Simulation summary

When the reaction Mo((CH3)3CN)(NH2)* → Mo((CH3)3CNH)(NH)* on Mo/N-terminated β-Mo2N(001) is calculated with RPBE//rev-vdW-DF2 (remark: the program warned about an electronic state; a much lower path may exist), the activation energy from the adsorbed reactant is 2.63 eV.

We ran rev-vdW-DF2 on the SiF<sub>2</sub>I* → SiFI* + F* step on the Si-terminated PtSi(011) slab (axes b < a < c) (remark: this method missed its lab check) and found that its activation energy from the adsorbed reactant is 0.57 eV.

We ran r2SCAN+rVV10//rev-vdW-DF2 on the dissociation of adsorbed CO<sub>2</sub> into adsorbed CO and O on O-precovered Ru(0001) (5.9 O atoms per nm²) (lateral cell area: 1.02 nm²) (remark: the same calculation in rev-vdW-DF2 missed its lab check on clean surfaces' barriers; the barrier may be too high, as the path starts above the reactants' lowest state) and found that its activation energy from the adsorbed reactant is 0.88 eV, its reverse activation energy relative to the separately adsorbed products is 1.71 eV and its transition-state energy relative to the gas-phase reactant is 0.39 eV.

We ran optB88-vdW//rev-vdW-DF2 on C-H bond scission in adsorbed CH to give C* + H* on Hf/N-terminated HfN(100) (remark: the same calculation in rev-vdW-DF2 missed its lab check; the program warned about an electronic state) and found that its activation energy from the adsorbed reactant is 1.20 eV.